Computed values

Ir₃Si (I4/mcm, #140), Rh_Ir defect (13-fold site), 16.7% Rh doping | PBEsol | average DOS within approximately ±0.4 eV of the Fermi level 0.645 states/eV per atom
Ca₂IrPt₃Al₄ (C222, #21), Sn_Al defect (site 1 of 3), 1/12 substitution | LDA | average DOS within approximately ±0.4 eV of the Fermi level 0.423 states/eV per atom
Co₂PtPd (P4/mmm, #123), Li_Pd defect, 25% Li doping | r2SCAN | average DOS within approximately ±0.4 eV of the Fermi level 0.842 states/eV per atom | spin polarization near the Fermi level -67.04 % | cell spin magnetic moment 18.3 Bohr magnetons | highest spin magnetic moment among all atomic sites 2.118 Bohr magnetons
SnGe₈Si (R3m, #160), Al_Ge defect (site 4 of 8), 1/24 substitution | r²SCAN+SOC | average DOS within approximately ±0.4 eV of the Fermi level 0.109 states/eV per atom